First-principles data

Crystal & Space group & Case & Theory & Remark & Result \\
\hline
alpha-GaN & - & Nb at the Ga position, net spin 1 μB at charge +1 and 2 μB at charge 0 & r2SCAN & one charge would lose its carrier to a band; such values missed their lab check & energy released on relaxing charge state +1 from the equilibrium geometry of charge state 0 to its own 0.59 eV; Huang–Rhys factor S for relaxation in charge state +1 from the geometry of charge state 0 11; ħΩ (charge +1, +1/0 configuration coordinate) 48 meV; ħΩ (charge 0, +1/0 configuration coordinate) 45 meV; 0 K emission peak width (FWHM) for capture of a VBM hole by the 0 charge state 0.43 eV \\
zinc-blende SiGe & F-43m & Rh on Si's site, an ordered alloy, net spin 0 μB at charge +1 and 1 μB at charge 0 & HISS & the same atoms are lower as another defect; such values missed their lab check & energy released on relaxing charge state +1 from the equilibrium geometry of charge state 0 to its own 0.17 eV; Huang–Rhys factor S for relaxation in charge state +1 from the geometry of charge state 0 12; ħΩ (charge +1, +1/0 configuration coordinate) 14 meV; energy released on relaxing charge state 0 from the equilibrium geometry of charge state +1 to its own 0.16 eV; Huang–Rhys factor S for relaxation in charge state 0 from the geometry of charge state +1 12; ħΩ (charge 0, +1/0 configuration coordinate) 13 meV \\
diamond cubic Si & Fd-3m & Ag on Si's site, net spin 1 μB at charge 0 and 2 μB at charge -1 & HSE06 & the spin is unsure; such values missed their lab check & energy released on relaxing charge state 0 from the equilibrium geometry of charge state -1 to its own 0.08 eV; Huang–Rhys factor S for relaxation in charge state 0 from the geometry of charge state -1 4.9; ħΩ (charge 0, 0/-1 configuration coordinate) 16 meV; energy released on relaxing charge state -1 from the equilibrium geometry of charge state 0 to its own 0.12 eV; Huang–Rhys factor S for relaxation in charge state -1 from the geometry of charge state 0 6.2; ħΩ (charge -1, 0/-1 configuration coordinate) 19 meV \\
beta-Si3N4 & P6_3/m & N vacancy, on the N site with 3 Si neighbours at a mean 1.74 Å, net spin 1 μB at charge -2 and 0 μB at charge -3 & r2SCAN & a lower electronic state was found; such values missed their lab check & energy released on relaxing charge state -2 from the equilibrium geometry of charge state -3 to its own 1.00 eV; Huang–Rhys factor S for relaxation in charge state -2 from the geometry of charge state -3 18; ħΩ (charge -2, -2/-3 configuration coordinate) 49 meV; energy released on relaxing charge state -3 from the equilibrium geometry of charge state -2 to its own 0.86 eV; Huang–Rhys factor S for relaxation in charge state -3 from the geometry of charge state -2 15; ħΩ (charge -3, -2/-3 configuration coordinate) 49 meV \\
monoclinic HfO2 & - & Pd at the Hf position, net spin 1 μB at charge +1 and 0 μB at charge 0 & HSE06 & from an extrapolated curve; such values missed their lab check & energy released on relaxing charge state +1 from the equilibrium geometry of charge state 0 to its own 0.95 eV; Huang–Rhys factor S for relaxation in charge state +1 from the geometry of charge state 0 31 \\
beta-Ga2O3 & C2/m & Cr on Ga's site, on the Ga site with 4 O neighbours at a mean 1.84 Å, net spin 1 μB at charge +2 and 2 μB at charge +1, in a metastable form at charge +1 & HSE06 & such values missed their lab check & energy released on relaxing charge state +2 from the equilibrium geometry of charge state +1 to its own 1.13 eV; Huang–Rhys factor S for relaxation in charge state +2 from the geometry of charge state +1 22; ħΩ (charge +2, +2/+1 configuration coordinate) 46 meV; energy released on relaxing charge state +1 from the equilibrium geometry of charge state +2 to its own 1.22 eV; Huang–Rhys factor S for relaxation in charge state +1 from the geometry of charge state +2 24; ħΩ (charge +1, +2/+1 configuration coordinate) 47 meV \\
InGaZnO4 & P2/m & N on O's site next to a vacancy of O, with its cations ordered, on the O site with 2 Ga + 2 Zn neighbours at a mean 2.03 Å and the O site with 3 In + 1 Zn neighbours at a mean 2.12 Å, net spin 1 μB at charge +2 and 0 μB at charge +1, in a metastable form at charge +1 & HISS & the pair isn't bound at some charges; such values missed their lab check & energy released on relaxing charge state +2 from the equilibrium geometry of charge state +1 to its own 1.27 eV; Huang–Rhys factor S for relaxation in charge state +2 from the geometry of charge state +1 47; ħΩ (charge +2, +2/+1 configuration coordinate) 23 meV; energy released on relaxing charge state +1 from the equilibrium geometry of charge state +2 to its own 1.17 eV; Huang–Rhys factor S for relaxation in charge state +1 from the geometry of charge state +2 42; ħΩ (charge +1, +2/+1 configuration coordinate) 24 meV \\
α-quartz SiO2 & P3221 & Ir on Si's site, net spin 2 μB at charge -1 and 1 μB at charge -2 & DD-r²SCAN & such values missed their lab check & energy released on relaxing charge state -1 from the equilibrium geometry of charge state -2 to its own 1.18 eV; Huang–Rhys factor S for relaxation in charge state -1 from the geometry of charge state -2 35; ħΩ (charge -1, -1/-2 configuration coordinate) 26 meV; energy released on relaxing charge state -2 from the equilibrium geometry of charge state -1 to its own 1.25 eV; Huang–Rhys factor S for relaxation in charge state -2 from the geometry of charge state -1 35; ħΩ (charge -2, -1/-2 configuration coordinate) 28 meV \\
4H-SiC & - & complex formed by P at the Si position and the H interstitial, on the quasi-cubic site of Si, net spin 0 μB at charge +2 and 1 μB at charge +1, in a metastable form at charge +1 & r2SCAN & one charge is never the lowest (negative U); it has rearranged away from the named sites; the pair isn't bound at some charges; from an extrapolated curve; such values missed their lab check & energy released on relaxing charge state +1 from the equilibrium geometry of charge state +2 to its own 0.98 eV \\
zinc-blende GaAs & - & Pt at the Ga position, net spin 1 μB at charge 0 and 0 μB at charge -1 & r2SCAN & the spin is unsure; a lower electronic state was found; such values missed their lab check & energy released on relaxing charge state 0 from the equilibrium geometry of charge state -1 to its own 0.16 eV; Huang–Rhys factor S for relaxation in charge state 0 from the geometry of charge state -1 15; ħΩ (charge 0, 0/-1 configuration coordinate) 10 meV; energy released on relaxing charge state -1 from the equilibrium geometry of charge state 0 to its own 0.14 eV; Huang–Rhys factor S for relaxation in charge state -1 from the geometry of charge state 0 14; ħΩ (charge -1, 0/-1 configuration coordinate) 9 meV \\
wurtzite AlN & P6_3mc & H interstitial, net spin 0 μB at charge +1 and 1 μB at charge 0, in a metastable form at charge 0 & DD-r²SCAN & one charge is never the lowest (negative U); such values missed their lab check & energy released on relaxing charge state +1 from the equilibrium geometry of charge state 0 to its own 1.97 eV; Huang–Rhys factor S for relaxation in charge state +1 from the geometry of charge state 0 34; ħΩ (charge +1, +1/0 configuration coordinate) 55 meV; ħΩ (charge 0, +1/0 configuration coordinate) 41 meV; 0 K emission peak width (FWHM) for capture of a VBM hole by the 0 charge state 0.73 eV \\
sapphire (Al2O3) & - & Ru at the Al position, net spin 3 μB at charge +2 and 2 μB at charge +1 & r2SCAN & such values missed their lab check & energy released on relaxing charge state +2 from the equilibrium geometry of charge state +1 to its own 0.90 eV; Huang–Rhys factor S for relaxation in charge state +2 from the geometry of charge state +1 10; ħΩ (charge +2, +2/+1 configuration coordinate) 75 meV; energy released on relaxing charge state +1 from the equilibrium geometry of charge state +2 to its own 0.94 eV; Huang–Rhys factor S for relaxation in charge state +1 from the geometry of charge state +2 11; ħΩ (charge +1, +2/+1 configuration coordinate) 77 meV \\
zinc-blende GaP & F-43m & O at the P position, net spin 1 μB at charge 0 and 0 μB at charge -1 & r2SCAN & such values missed their lab check & energy released on relaxing charge state 0 from the equilibrium geometry of charge state -1 to its own 0.95 eV; energy released on relaxing charge state -1 from the equilibrium geometry of charge state 0 to its own 0.40 eV \\
C & Fd-3m & Ge on C's site next to a vacancy of C, net spin 2 μB at charge 0 and 1 μB at charge -1 & HISS & such values missed their lab check & energy released on relaxing charge state 0 from the equilibrium geometry of charge state -1 to its own 0.09 eV; Huang–Rhys factor S for relaxation in charge state 0 from the geometry of charge state -1 3.1; ħΩ (charge 0, 0/-1 configuration coordinate) 30 meV; energy released on relaxing charge state -1 from the equilibrium geometry of charge state 0 to its own 0.20 eV; Huang–Rhys factor S for relaxation in charge state -1 from the geometry of charge state 0 4.9; ħΩ (charge -1, 0/-1 configuration coordinate) 41 meV \\